Simulation summary

## In2ScYN4 (space group P4mm)
r2SCAN meta-GGA results
conduction-band effective mass: 0.34 m_0

## InK4BrCl4 (space group Cm)
vdW-DF2 results
remark: doubtful
conduction-band effective mass: 0.68 m_0

## PtTl2Cl5Br (space group I4mm)
DFT-LDA results
conduction-band effective mass: 0.64 m_0

## SnLa2BaO6 (space group P21/c)
r2SCAN meta-GGA results
conduction-band effective mass: 0.54 m_0

## In4GaP4As (space group I-4m2)
DFT (PBEsol) results
conduction-band effective mass: 0.04 m_0

## VBi2SbO8 (space group I-4)
PBEsol+U results
conduction-band effective mass: 1.10 m_0

## W2S3Te (space group C2/m), isolated sheet, N = 2 layers
r²SCAN-L results
conduction-band effective mass: 0.46 m_0

## Ca2SrO3 (space group P-3m1)
DFT-LDA results
conduction-band effective mass: 0.54 m_0

## rhombohedral CrCl3 (space group R-3), isolated sheet, N = 2 layers
r²SCAN+rVV10 results
remark: doubtful
conduction-band effective mass: 5.13 m_0

## KCsH2Br4 (space group I422)
HSE12s results
conduction-band effective mass: 0.38 m_0

## Sn2CaTe3 (space group P-3m1)
TASK results
conduction-band effective mass: 0.20 m_0

## Mo2O2ICl7 (space group P1)
rev-vdW-DF2 results
conduction-band effective mass: 1.26 m_0

## K4Si2AsP3 (space group Cm)
r2SCAN meta-GGA results
conduction-band effective mass: 0.76 m_0

## Al2GaAs2Sb (space group Imm2)
EV93 results
conduction-band effective mass: 0.27 m_0

## FrLi2As (space group Pmmn)
TM results
conduction-band effective mass: 0.17 m_0

## In2Al3GaP4As2 (space group C2)
DFT-LDA results
conduction-band effective mass: 0.10 m_0

## In2Al2PAsSb2 (space group Amm2)
r²SCAN+rVV10 results
conduction-band effective mass: 0.13 m_0

## SbSeCl (space group P21/m)
HSE06+D3(BJ) results
conduction-band effective mass: 0.31 m_0

## SnCdO3 (space group P21/m)
SCAN results
conduction-band effective mass: 0.22 m_0

## MgCa2Se3 (space group Immm)
DFT-LDA results
conduction-band effective mass: 0.19 m_0

## Ga3InSe4Te4 (space group P1)
HSE06 hybrid DFT results
conduction-band effective mass: 0.25 m_0

## Li4Cd2Si2SeS5Te2 (space group P1)
DFT-LDA results
conduction-band effective mass: 0.23 m_0

## Nb3VO10 (space group Pm)
DFT-LDA results
remark: doubtful
conduction-band effective mass: 1.13 m_0

## In2K2AsP (space group P-1)
r²SCAN+D3(BJ) results
remark: doubtful
conduction-band effective mass: 0.22 m_0